the reaction PtCl2(CO)2* → PtCl2(CO)* + CO* on Si-terminated PtSi(011) (axes b < a < c) precovered with 2.5 H per nm² (in-plane cell area 1.58 nm²) was studied in rev-vdW-DF2 (remark: a lower path, on which other bonds change too, may exist), where its Pt-C distance in the transition state (breaking bond) equals 2.81 Å, its magnitude of the transition state's imaginary frequency (rigid slab) equals 50 cm-1, its net Bader charge on the adsorbate in the transition state equals -1.49 e and its zero-point correction to the forward barrier equals -0.04 eV.